First-principles data

crystal & system & functional & remark & result \\
\hline
SiMe2(NMe2)2 adsorbed on α-cristobalite SiO2(101) with 4.9 single silanols per nm² & 0.61 intact molecules per nm² & r2SCAN+rVV10 & - & surface preparation energy (distortion to the adsorption geometry) 0.51 eV; adsorbate strain energy (distortion/interaction analysis) 0.15 eV; interaction term of the adsorption energy, with adsorbate and surface in their deformed geometries -1.69 eV; E_ads,nl (nonlocal dispersion part of the adsorption energy) -0.43 eV \\
CF on clean α-Al₂O₃(0001) & 0.73 intact molecules per nm² & r2SCAN+rVV10 & at best metastable, as a reacted form is lower in r2SCAN+rVV10 & surface preparation energy (distortion to the adsorption geometry) 1.07 eV; adsorbate strain energy (distortion/interaction analysis) 0.07 eV; interaction term of the adsorption energy, with adsorbate and surface in their deformed geometries -2.89 eV; E_ads,nl (nonlocal dispersion part of the adsorption energy) -0.15 eV; adsorption ΔZPE 0.10 eV; harmonic wavenumber of the highest-frequency adsorbate mode 1235 cm⁻¹ \\
adsorbed Br₂ on Si(111):H with every surface Si site bearing one H & 0.87 intact molecules per nm² & r2SCAN+rVV10 & at best metastable, as a reacted form is lower in r2SCAN+rVV10 & surface preparation energy (distortion to the adsorption geometry) 0.05 eV; adsorbate strain energy (distortion/interaction analysis) 0.03 eV; interaction term of the adsorption energy, with adsorbate and surface in their deformed geometries -0.40 eV; E_ads,nl (nonlocal dispersion part of the adsorption energy) -0.18 eV; adsorption ΔZPE 0.01 eV; harmonic wavenumber of the highest-frequency adsorbate mode 256 cm⁻¹ \\
2,2,6,6-tetramethyl-3,5-heptanedione (enol) adsorbed on hydroxylated monoclinic HfO2(-111), with 2.3 terminal OH and 2.3 bridging OH per nm² & 0.57 intact molecules per nm² & r2SCAN+rVV10 & at best metastable, as a reacted form is lower in r2SCAN+rVV10 & surface preparation energy (distortion to the adsorption geometry) 0.27 eV; adsorbate strain energy (distortion/interaction analysis) 0.16 eV; interaction term of the adsorption energy, with adsorbate and surface in their deformed geometries -2.18 eV; E_ads,nl (nonlocal dispersion part of the adsorption energy) -0.76 eV \\